* cleavage of the Ge–O bond by aqueous F⁻ in the GeH$_2$(SiH$_3$)-OH cluster model of SiGe, associative attack at 1 molar etchant, with 3 more water molecules included explicitly: DLPNO-CCSD(T)/CBS//B3LYP-D4 plus ωB97M-V/SMD solvation (remark: this method missed its lab check) ΔG(INT) vs. separated reactants (adduct, 25 °C) 54.5 kJ/mol, Gibbs free energy of the product complex relative to the separated reactants at 25 °C 86.4 kJ/mol
* aqueous-phase scission of the Si-O linkage by H$_2$F$_3$⁻ in the Si(OSiH$_3$)$_2$(CH$_3$)-OSiH$_3$ cluster representing an organosilicate low-κ dielectric, associative attack at 1 molar etchant, with 3 more water molecules included explicitly: ωB97M-V/SMD//B3LYP-D4 (remark: this method missed its lab check) ΔG(INT) vs. separated reactants (adduct, 25 °C) 53.7 kJ/mol
* aqueous hydrolysis of the Si–O bond in the Hf silicate model cluster Si(OH)$_3$-OHf(OH)$_3$ with the assistance of H$_3$PO$_4$, associative attack at 1 molar etchant, with 3 more water molecules included explicitly: ωB97M-V/C-PCM//B3LYP-D4 (remark: this method missed its lab check; includes the metal's uptake of water; the metal may hold too few waters; forms with a further bridge, which can be much lower, were left out) ΔG(INT) vs. separated reactants (adduct, 25 °C) -4.5 kJ/mol, Gibbs free energy of the product complex relative to the separated reactants at 25 °C -109.8 kJ/mol
* aqueous acid attack by H$_3$O⁺ on cluster-modeled GaSb (GaCl$_2$(H$_2$O)-SbH$_2$) with hydrolytic Ga-Sb bond rupture, 3 additional explicit water molecules, 1 M etchant, hydrolysis: r2SCAN-D4/SMD//B3LYP-D4 (remark: this method missed its lab check; includes the metal's uptake of water; the metal may hold too few waters) G(intermediate) − G(separated reactants) at 25 °C (bond intact, no new metal-bound group other than water) 49.6 kJ/mol